Task: estimate the r²SCAN+rVV10 result for an ultrathin sheet of SnSSe.
Answer: VBM depth below vacuum 6.43 eV

Task: estimate the GGA-PBEsol result for an ultrathin sheet of GeBiInTe4 (remark: doubtful).
Answer: VBM depth below vacuum 5.30 eV

Q: What does GGA-PBE give for an ultrathin sheet of BiSbTe3 (+0.75% in-plane biaxial strain)?
A: The VBM depth below vacuum is 5.16 eV.

Task: estimate the SCAN result for an ultrathin sheet of molybdenum disulfide (+0.5% in-plane uniaxial strain perpendicular to the shortest lattice vector).
Answer: VBM depth below vacuum 6.16 eV

Q: What does r²SCAN give for a sheet of WMoS2Se2?
A: The VBM depth below vacuum is 5.69 eV.

Q: What does DFT-LDA give for an ultrathin sheet of zirconium molybdate?
A: The VBM depth below vacuum is 8.93 eV.

Task: estimate the GGA-PBE result for a sheet of Sn2SSe (on the lattice of Ge2SSe).
Answer: VBM depth below vacuum 4.14 eV

Q: What does PBE0@PBE give for an ultrathin sheet of thallium iodide (+1.5% in-plane biaxial strain)?
A: The VBM depth below vacuum is 6.17 eV.

Q: What does GGA-PBEsol give for an ultrathin sheet of gallium oxychloride?
A: The VBM depth below vacuum is 8.01 eV.

Q: What does GGA-PBEsol give for an ultrathin sheet of ordered AlTe0.5Se0.5 (remark: doubtful)?
A: The VBM depth below vacuum is 5.22 eV.

Task: estimate the RPBE result for a sheet of SnPtTe4.
Answer: VBM depth below vacuum 4.80 eV

Q: What does WC give for an ultrathin sheet of CaH4ZnO4?
A: The VBM depth below vacuum is 4.38 eV.

Task: estimate the r²SCAN result for an ultrathin sheet of antimony telluride.
Answer: VBM depth below vacuum 5.14 eV

Q: What does GGA-PBE give for an ultrathin sheet of WSSe (-2.4% in-plane biaxial strain) (remark: doubtful)?
A: The VBM depth below vacuum is 5.59 eV.

Q: What does RPBE give for an ultrathin sheet of ZrSnS4?
A: The VBM depth below vacuum is 6.60 eV.

Q: What does HSE03 give for an ultrathin sheet of Sn2ZnO3?
A: The VBM depth below vacuum is 5.63 eV.